At the r2SCAN+rVV10 level, FeSn₂ (Fmmm) shows a N(E) within ~0.4 eV of E_F of 0.402 states/eV per atom and a maximum local spin moment of 2.516 μB. Measurements on FeSn2 (tetragonal, I4/mcm) find an ordered moment of 1.6 μB (for Fe, neutron diffraction).
At the DFT-HSE06 level, HfIn₂ (I4₁/amd) (remark: doubtful: it includes the strain energy of another functional's geometry) shows a heat of formation of -0.2 eV atom⁻¹.
At the DFT-r2SCAN level, a S_O center (next to 3 Ga) in ScInGa₂O₆ (Cm) (1 in every 18 substituted) shows a ΔE_sub of 1.8 eV.
At the DFT-PBEsol level, Ti6Nb3FeCo2 (Cmmm) shows a mean bond length at the Fe site for 8-fold coordination of 2.550 Å.